{"compound": "InGaZnO4 quenched into the amorphous state at 270 K ps⁻¹", "system": "O atom (bonded to 2 Ga and 1 Zn; 2.67 Å from the defect) at an O vacancy holding one H (charge -1; as H on metal; the missing O was bonded to 1 In, 1 Ga and 2 Zn; nearest metals Ga at 1.9 Å, In at 2.2 Å, Zn at 2.2 Å, Zn at 2.7 Å and Zn at 3.6 Å)", "method": "r²SCAN", "remark": "not checked against measurements; a learned potential made the glass; it may ionize in a larger cell; metals trap two of the electrons, and in HSE06 such forms are almost never as stable as charge +1; without the cell's charged background, about 0.2 eV higher per unit of positive charge; with the core hole its sign may differ", "initial-state O 1s core-level binding energy shift relative to the O average in the defect-free film [eV]": -0.43, "O 1s BE shift (initial state only, same atom, defective minus pristine) [eV]": 0.06}